First-principles data

compound, system, method, remark, quadrupole coupling C_Q of ⁷¹Ga [MHz], field-gradient asymmetry η
amorphous InGaZnO4 of low density (5.53 g/cm³), "Ga atom (bonded to 4 O; 3.70 Å from the defect) at interstitial H (charge -1; as H on metal; nearest metals Zn at 1.6 Å, Zn at 1.7 Å, Zn at 2.5 Å, Zn at 2.9 Å and Zn at 3.1 Å)", r2SCAN, "such values missed their lab check; a learned potential made the glass; usually not the lowest form at this charge; includes a lasting rearrangement of the glass; the sign means little, as η is near 1", 7.4, 0.92